| compound | case | functional | highest occupied level of the slab relative to the vacuum level before reaction [eV] | position of the slab's lowest empty level prior to reaction, with the vacuum level set to zero [eV] | change in outward dipole moment per cell from the initial surface to the transition state [e Å] |
|---|---|---|---|---|---|
| low-cristobalite SiO₂(101) carrying 4.9 single silanol (≡Si–OH) sites per nm² | etch step (*O)2SiCl2 + HCl(g) → (*O)SiCl3 + *OH (HCl breaking the Si-O back bond; once the site has reacted with 1 HCl), periodic slab with a lateral area of 1.63 nm² | r2SCAN+rVV10 | -8.18 | -1.59 | -0.14 |